Simulation summary

Compound  Space group  System  Method  Remark  E_surf [J m⁻²]
GeO4Zr(1 0 1) surface  I4_1/a  13.3 Å film  SevenNet-0 (machine-learned potential)  -  1.30
Sc2Te3(11-20) surface  R-3  14.1 Å film  MACE-MPA-0 (machine-learned potential)  -  0.46
InSnZn(1 1 0) surface  F-43m  18.6 Å film  SCAN+rVV10  doubtful: it includes the strain energy of another functional's geometry  0.60
KIO2F2  Pca21  (100) surface, 12.4 Å film  PBEsol  -  0.23
Zr4AlC2Sb  P-6m2  (11-20) surface, 6.7 Å film  PET-MAD-S 1.6 (machine-learned potential)  -  1.97
FeGa2Ir3(1 0 1) surface  P4/mmm  5.7 Å film  PBEsol  -  2.38
Ag2KPSe4(1 0 0) surface  I-42m  10.3 Å film  HSE06  -  0.14
TiTaSn  I4/mmm  (001) surface, 14.6 Å film  HSE06  doubtful: it includes the strain energy of another functional's geometry  0.96
HfP2Sc(1 1 0) surface  I4_1/amd  7.4 Å film  HSE06  doubtful: it includes the strain energy of another functional's geometry  1.72
N2SSbTi4(11-20) surface  P-6m2  7.9 Å film  PET-MAD-S 1.6 (machine-learned potential)  -  1.58
Ga2Gd(11-20) surface  P6/mmm  4.2 Å film  PBEsol  -  1.37
TiAuAl  P-6m2  (11-20) surface, 10.9 Å film  rev-vdW-DF2  doubtful: it includes the strain energy of another functional's geometry  1.87